{"compound": "Li2TiWO6", "space_group": "R3", "method": "DFT-PBE", "lattice parameter a [angstrom]": 5.100, "unit-cell edge length c [angstrom]": 13.69, "volumetric mass density [g cm⁻³]": 5.519, "nearest-neighbor distance averaged over all atoms [angstrom]": 1.883}
{"compound": "o-HfO₂", "space_group": "Pca2₁, orthorhombic", "method": "DFT-PBEsol", "lattice parameter a [angstrom]": 5.231, "unit-cell parameter b [angstrom]": 5.026, "unit-cell edge length c [angstrom]": 5.046, "volumetric mass density [g cm⁻³]": 10.54, "nearest-neighbor distance averaged over all atoms [angstrom]": 2.068, "experiment": "HfO2 (phase not stated): density 10.2 g/cm³"}
{"compound": "GaAl7", "space_group": "Cmmm", "system": "-2% uniaxial strain along [010]", "method": "DFT-PBEsol", "remark": "doubtful: the k-mesh, or the interpolation on it, may be too coarse", "lattice parameter a [angstrom]": 8.177, "unit-cell edge length c [angstrom]": 2.855, "nearest-neighbor distance averaged over all atoms [angstrom]": 2.776, "smallest first-neighbour distance of aluminum [angstrom]": 2.772, "maximum first-shell Al–neighbour separation r_max [angstrom]": 2.878, "average transverse strain [%]": 0.641}
{"compound": "MgCdS2", "space_group": "R-3m", "system": "-1.6% uniaxial strain along [11-20]", "method": "DFT-PBE", "lattice parameter a [angstrom]": 3.794, "unit-cell edge length c [angstrom]": 18.69, "volumetric mass density [g cm⁻³]": 4.338, "nearest-neighbor distance averaged over all atoms [angstrom]": 2.645, "smallest first-neighbour distance of cadmium [angstrom]": 2.723, "maximum first-shell Cd–neighbour separation r_max [angstrom]": 2.743}
{"compound": "ZrSiO₄", "space_group": "F4̄3m, cubic", "system": "at 5 GPa", "method": "DFT-PBE", "lattice parameter a [angstrom]": 8.172, "volumetric mass density [g cm⁻³]": 2.231, "nearest-neighbor distance averaged over all atoms [angstrom]": 1.665, "average Zr-site bond length (4 nearest neighbors) [angstrom]": 1.926, "experiment": "ZrSiO4 (phase not stated) at ambient pressure: density 4.7 g/cm³"}
{"compound": "Ag4CuNiSn2", "space_group": "Pm", "system": "-3.6% biaxial strain in the (010) plane", "method": "DFT-PBEsol", "lattice parameter a [angstrom]": 4.776, "unit-cell parameter b [angstrom]": 4.739, "unit-cell edge length c [angstrom]": 5.645, "volumetric mass density [g cm⁻³]": 10.28, "nearest-neighbor distance averaged over all atoms [angstrom]": 2.717, "smallest first-neighbour distance of tin [angstrom]": 2.705}
{"compound": "Ge₅Si₃", "space_group": "P3m1, trigonal", "system": "+0.5% uniaxial strain along [11-20]", "method": "DFT-PBE", "lattice parameter a [angstrom]": 3.989, "unit-cell edge length c [angstrom]": 13.07, "volumetric mass density [g cm⁻³]": 4.113, "nearest-neighbor distance averaged over all atoms [angstrom]": 2.424, "smallest first-neighbour distance of silicon [angstrom]": 2.359, "maximum first-shell Si–neighbour separation r_max [angstrom]": 2.451}
{"compound": "TaNbC₂", "space_group": "P6̄, hexagonal", "method": "DFT-PBEsol", "lattice parameter a [angstrom]": 5.246, "unit-cell edge length c [angstrom]": 6.006, "volumetric mass density [g cm⁻³]": 10.37, "nearest-neighbor distance averaged over all atoms [angstrom]": 2.155, "smallest first-neighbour distance of niobium [angstrom]": 2.177, "maximum first-shell Nb–neighbour separation r_max [angstrom]": 2.198}
{"compound": "AlGaAs2", "space_group": "Cm", "method": "DFT-PBEsol", "lattice parameter a [angstrom]": 6.947, "unit-cell parameter b [angstrom]": 4.011, "unit-cell edge length c [angstrom]": 6.601, "volumetric mass density [g cm⁻³]": 4.452, "nearest-neighbor distance averaged over all atoms [angstrom]": 2.460}
{"compound": "CdSnSi₂O₇", "space_group": "C2, monoclinic", "system": "+0.75% biaxial strain in the (001) plane", "method": "DFT-PBE", "lattice parameter a [angstrom]": 6.907, "unit-cell parameter b [angstrom]": 8.705, "unit-cell edge length c [angstrom]": 4.682, "volumetric mass density [g cm⁻³]": 4.831, "nearest-neighbor distance averaged over all atoms [angstrom]": 1.735, "smallest first-neighbour distance of tin [angstrom]": 2.066}
{"compound": "TaNb₃P₄", "space_group": "C2, monoclinic", "system": "+1.5% biaxial strain in the (010) plane", "method": "DFT-PBEsol", "lattice parameter a [angstrom]": 4.762, "unit-cell parameter b [angstrom]": 11.12, "unit-cell edge length c [angstrom]": 4.762, "volumetric mass density [g cm⁻³]": 7.684, "nearest-neighbor distance averaged over all atoms [angstrom]": 2.522, "smallest first-neighbour distance of niobium [angstrom]": 2.521}
{"compound": "BiVO₄", "space_group": "Cmmm, orthorhombic", "method": "DFT-PBE", "lattice parameter a [angstrom]": 7.041, "unit-cell parameter b [angstrom]": 7.132, "unit-cell edge length c [angstrom]": 3.139, "volumetric mass density [g cm⁻³]": 6.825, "nearest-neighbor distance averaged over all atoms [angstrom]": 1.961, "experiment": "BiVO4 (pucherite, Pbcn): density 6.69 g/cm³"}